clean Si-Co-Si trilayer-terminated CoSi2(111), reacted SiBr4 (split into Br2Si (on Co and Si) and 2 × Br (on Co and Si)), surface coverage 0.91 nm⁻² | r2SCAN on r2SCAN+rVV10 geometries (remark: other products may be lower) | work function after adsorption: 5.09 eV